Simulation summary

1. rhombohedral Pd4Zr3 [R-3], Ni substitutional on Pd (Ni(Pd)) (site 2 of 3), 1/16 substitution: AM05 (remark: doubtful: it includes the strain energy of another functional's geometry) ΔE_sub 0.86 eV
2. tetragonal AgCl3Cs [I4/mmm]: HSE06 DOS near E_F (about ±0.4 eV) 0.056 states/eV per atom
3. rhombohedral Co5NiRu [R3m]: r2SCAN net magnetic moment μ 1.53 μB per atom
4. orthorhombic Hf2N4NbZr [Pmm2]: r2SCAN+SOC DOS near E_F (about ±0.4 eV) 0.318 states/eV per atom
5. D022 Pt3V, Ir substitutional on vanadium (Ir(V)), 1/8 substitution: r2SCAN a-axis lattice constant 3.865 angstrom, c-axis lattice parameter 7.901 angstrom, average distance from the impurity site to the 12 nearest atoms 2.776 angstrom, relative change in volume per atom 0.187 %
6. Hf4Co7Ge6 [Im-3m], V substituting for Co (6-fold site), 1 in 14: HSE06 ΔE_sub -0.51 eV
7. chalcopyrite As2MgSi [I-42d], Au substitutional on Mg (Au(Mg)), 1/16 substitution: PBEsol ΔE_sub 1.65 eV
8. orthorhombic MgPb2S3 [Immm]: MACE-MPA-0 (machine-learned potential) min. optical phonon freq. at Γ (imag. as negative) -108.8 cm^-1
9. rhombohedral Ge4PdPt2 [R-3m], (11-20) surface, 7.9 Å thick film: MS-PBEl calculated band gap E_g 0.00 eV
10. Sr2Cu2CoO2Se2 [I4/mmm], (100) surface, 5.8 Å film: HSE06 (remark: doubtful: the run may have ended in a false, metastable or unconverged electronic or spin state) calculated band gap E_g 0.67 eV
11. tetragonal AlInS4Sr [P4/nbm]: r2SCAN cell volume per atom 25.6 Å³/atom
12. trigonal Ni3Ru5 [P3m1], Cu substitutional on Ru (Cu(Ru)) (site 2 of 5), x_Cu = 5%: PBEsol DOS near E_F (about ±0.4 eV) 1.272 states/eV per atom, spin polarization P close to the Fermi level -5.38 %, max. atomic spin moment m_s 0.184 μ_B
13. tetragonal AgMg6Rh [I4/mmm], (100) surface, 9.1 Å thick film: PET-OMat-S (machine-learned potential) surface energy per unit area 0.83 J/m^2
14. CdSn5Te5S [Cm]: r2SCAN calculated band gap E_g 0.28 eV
15. monoclinic Nb8TaTi2 [C2/m], (001) surface, 12.3 Å thick film: HSE06 work function φ 3.66 eV
16. tetragonal Al2AuSc3 [P4/mmm], (110) surface, 7.2 Å thick film: PBEsol DOS near E_F (about ±0.2 eV) 0.996 states/eV per atom
17. hexagonal Ag3Al [P-6m2], (11-20) surface, 8.7 Å thick film: HSE06 calculated band gap E_g 0.00 eV
18. AuPd6Zn2, (010) film, ~11 Å slab cut parallel to {001} of the tetragonal parent structure, with Pt occupying the outermost Pd sites: HISS DOS near E_F (about ±0.2 eV) 0.362 states/eV per atom
19. tetragonal ordered HfSi0.5Ge0.5 [P4/mmm]: HSE06 DOS near E_F (about ±0.4 eV) 0.171 states/eV per atom, ΔE_mix vs. Fm-3m HfSi and Fm-3m HfGe 2.434 meV/atom
20. ordered Mg2In2.5Ga0.5, (001) film, ~14 Å thick, indexed on the ordered crystal's axes, outermost In replaced by Hg: r2SCAN work function φ 3.92 eV
21. tetragonal PtRuW2 [I4/mmm], neutral Pt monovacancy (V(Pt)), 32-atom supercell, elemental reference states: r2SCAN+SOC (remark: doubtful: it includes the strain energy of another functional's geometry) formation energy 4.37 eV
22. triclinic K2SeSnTe [P-1], neutral K monovacancy (V(K)) (6-fold site), 30-atom host supercell: r2SCAN+rVV10 calculated largest gap near E_F 1.069 eV, calculated energy gap between occupied and unoccupied states 0.000 eV
23. orthorhombic O7VY3 [C2221], neutral Y monovacancy (v(Y)) (6-fold site), 44-atom supercell, elemental reference states: r2SCAN+rVV10 formation energy 14.31 eV
24. TiTa5NiPt [Pmm2]: r2SCAN ΔE_f -0.32 eV per atom